First-principles data

β-Si3N4(0001) with 6.0 NH2 and 6.0 NH per nm², band of the symmetric N-H stretch of NH2 bonded to Hf (the higher in wavenumber of 2 such; one mode per cell) at the reacting site before the step N-HfCl(NH2)2* + NH3 → N-Hf(NH2)3* + HCl (earlier: HfCl4 binds at N-H and loses Cl as HCl, then NH3 replaces the grafted group's Cl with NH2, releasing HCl (twice)), 1.5 nm² cell by r²SCAN+rVV10 → average bond length for the stretching mode 1.012 Å, longitudinal Cartesian force constant between the bonded atoms 41.7 eV/Å²
gaseous ZnEt(NiPr2), name: (diisopropylamido)(ethyl)zinc by binary-encounter-Bethe (BEB) theory on G0W0 levels//ωB97X-D3(BJ) (remark: not checked against measurements) → Maxwellian EII rate coefficient at kT_e = 2 eV 9.2e-16 m³/s, Maxwellian EII rate coefficient at kT_e = 3 eV 6.4e-15 m³/s, Maxwellian EII rate coefficient at kT_e = 5 eV 3.9e-14 m³/s, Maxwellian EII rate coefficient at kT_e = 10 eV 2e-13 m³/s
clean monoclinic HfO₂(1̄11) surface, I atom (in I3Ti; bonded to Ti, and to Hf of the surface) of reacted TiI4 (split into I3Ti (on Hf and O) and I (on Hf)), surface coverage 0.76 nm⁻² by PBEsol ΔSCF on r²SCAN+rVV10 geometries (remark: its lab check passed, but had no case like this; other products may be lower) → E_B(I 3d5/2) (adsorbate-free surface E_vac = 0, calibrated to one experimental line) 624.80 eV
phosphorus substituting for silicon with added hydrogen close to the interface between Si₄O₅N₂ and Si(001), in the silicon, 7.7 Å away from interface 1 by HISS (remark: one site in one model; its depth differs with its charge; the same calculation in HSE06 missed its lab check) → (+2/0) charge transition level above the Si VBM 0.48 eV
hafnium–thallium neutral-atom pair in isolation, lowest state identified, atoms colliding head-on, vs. initial relative kinetic energy by scalar-relativistic Hartree-Fock (remark: not checked against measurements) → closest-approach distance at 300 eV 1.020 Å, closest-approach distance at 1000 eV 0.776 Å, closest-approach distance at 3000 eV 0.587 Å
wet-etch step in which the Ge-O bond of the SiGe oxide model Ge(OH)₃-OSiH₃ is acid-hydrolyzed with aqueous H₃O⁺, no further explicit waters, etchant at 1 mol/L, associative path by ωB97M-V/C-PCM//B3LYP-D4 (remark: this method missed its lab check; the change with temperature is unreliable; with so few waters the barrier may be far off) → log10 of the per-bond transition state theory rate in s⁻¹ at 80 °C in 1 M etchant 5.8, log10 of the per-bond transition state theory rate in s⁻¹ at 160 °C in 1 M etchant 5.8
SiH₃Cl* → SiH₃* + Cl* on Co/Si-terminated CoSi(100) with 8.5 Cl per nm² already adsorbed, surface cell area 1.17 nm² by rev-vdW-DF2 (remark: the saddle has no imaginary mode on a rigid slab; the layer rearranges into a higher form than its reference, and a lower one may exist) → d_TS(Si-Cl), breaking bond 2.70 Å, net Bader charge of the adsorbate at the transition state -0.19 e, zero-point energy correction to the forward activation energy 0.01 eV
Hf(NMe2)4 adsorbed on InP(100)-(2×2), ending in P dimers with one H each, coverage 0.72 × 10¹⁴ cm⁻², molecular state by r²SCAN+rVV10 → shortest Hf(adsorbate)-P(surface) bond length 2.99 Å, maximum change in Hf–N bond length upon adsorption 0.041 Å, maximum change in C–N bond length upon adsorption -0.013 Å, maximum change in C–H bond length upon adsorption 0.011 Å
H-terminated Si₀.₅Ge₀.₅(100)-(2×1) with one H per dimer atom, etch step (*Ge)GeH3 + *Ge-H → *Ge + *Ge + GeH4(g) (GeH4 leaving, with a neighbour's H; once the site has reacted with 2 H2), 1.22 nm² surface cell by r²SCAN+rVV10 (remark: this method missed its lab check on desorption; may include the relief of strain in an etched pit; one random arrangement of the alloy) → ΔE_rxn (to separated products) 1.41 eV, desorption energy of the gas-phase product 0.26 eV
ScAl₂ (Fd3̄m, #227), freestanding (100) thin film (t = 0.5 nm), 5 atomic layers, symmetric Al termination by PBEsol on rescaled r²SCAN geometries (remark: not checked against measurements) → excess energy with respect to bulk at 0 K with metallic aluminum as the reference for surplus atoms 0.619 eV per atom, nominal-area surface energy γ (0 K, excess atoms at the chemical potential of bulk Al metal) 1.40 J/m²
H-covered AlN(000-1), reaction SiH2Cl2(g) + H* → SiH2Cl* + HCl(g) (exchange with a surface group; the molecule's Cl atom bonds to the surface group's H atom, and the rest of the molecule stays on the surface) at a surface N atom, H on three top atoms in four, 1.00 nm² cell by HSE06-D3(BJ)//r²SCAN+rVV10 (remark: not checked against measurements) → energy change on reactant adsorption (adsorbed minus separated) -1.88 eV, net energy change from isolated reactants to isolated products -0.03 eV, energy of reaction with all products still adsorbed, relative to the isolated reactants -0.35 eV, gaseous product desorption energy 0.32 eV
hydroxyl-terminated α-Al₂O₃(0001) (15.3 μ-OH/nm²), gain peak (mostly the O-H stretch of hydrogen-bonded OH bonded to two Al and Ti) in the infrared difference spectrum (after less before, reacting groups only, field normal to the surface, 20 cm-1 line width) of the step O-SiMe3* + TiCl4 → O-TiCl3* + SiMe3Cl (earlier: SiMe3(NMe2) binds at O-H and loses NMe2 as HNMe2), cell area 1.4 nm² by r²SCAN+rVV10 (remark: such values missed their lab check in r2SCAN+rVV10; the product may have lower forms) → ω_harm 3427 cm⁻¹
bare (110) face of Mo, one impact of a neutral 50 eV Ar atom, approach at 75° from perpendicular, extrapolated incoming path passing two first-layer Mo atoms at 1.83 and 1.43 Å, target temperature 0 K by r²SCAN molecular dynamics (remark: one trajectory, not a mean) → outgoing angle of the reflected argon atom with respect to the surface normal 74 deg, angle between the incoming and outgoing velocity vectors of the reflected argon 31 deg
α-cristobalite SiO2(101) with 4.9 single silanols per nm², Ru atom (in HORu; bonded to O, and to O of the surface) of the adsorbed product of the step O-Ru(C5H5)* + H2O + H2O → O-Ru(OH)* + CpH + H2O (earlier: RuCp2 binds at O-H and loses Cp as CpH), coverage 0.61 per nm² by r²SCAN on r²SCAN+rVV10 geometries (remark: the product may have lower forms; less sure, as electrons probably drifted into a level that the hole pulls down) → Ru Bader charge (core-hole state, incl. hole charge) 1.19 e, spin magnetic moment localised on the ruthenium site with the core-level vacancy present 2.49 μB, Bader electron gain ΔN of the adsorbate in response to core ionization (overestimates the transferred charge) 0.67
VN (P6̄m2, #187), Clᵢ, Cl pushes one N aside and takes its lattice position, HCl/H₂ atmosphere at 1 bar of each gas, barring compound formation by r²SCAN (remark: not checked against measurements; the lowest interstitial has a host atom off its site, which may take a high barrier to reach; in the undisturbed crystal it would dissolve less, bind to vacancies much more strongly and perhaps move faster; the small cell strains the interstitial, raising its energy) → log10 of the chlorine solubility (atoms per host atom) at 100 °C -134.7, log10 of the chlorine solubility (atoms per host atom) at 400 °C -77.0, log10 of the chlorine solubility (atoms per host atom) at 800 °C -50.2
reaction Hf(NH2)Cp2Cl* + H* → Hf(NH2)Cp2* + HCl* on Hf/N-terminated HfN(100) by harmonic transition-state theory on RPBE//rev-vdW-DF2 (remark: the path may rise further; the barrier may be far too high, as the path may not begin at the reactant's lowest pose; only an estimate, as no saddle converged; a reactant or product has no intact minimum) → log10 of the forward rate constant in site⁻¹ s⁻¹ at 200 °C and unit coverages -16.7, log10 of the forward rate constant in site⁻¹ s⁻¹ at 300 °C and unit coverages -11.4, log10 of the forward rate constant in site⁻¹ s⁻¹ at 400 °C and unit coverages -7.6